Simulation summary

crystal & symmetry & theory & real permittivity ε′ at 633 nm & imaginary permittivity ε″ at 633 nm \\
\hline
Pd2PtSe4 & #74 & DFT (r2SCAN) & -1.5 & 21 \\
Zr2Ag4Zn3 & #69 & DFT (r2SCAN) & -3.9 & 16 \\
SrZn & #194 & r²SCAN+rVV10 & -11 & 8.1 \\
PtAu & #166 & DFT (r2SCAN) & -11 & 21 \\
NiPdGe & #129 & DFT (r2SCAN) & -1.7 & 18 \\
Ta5AlB2 & #140 & DFT (r2SCAN) & 4.4 & 21 \\
TiPt12Ga3 & P4/mmm & DFT (r2SCAN) & 12 & 37 \\
NbRh3Ga2 & #123 & DFT (r2SCAN) & 2.9 & 25 \\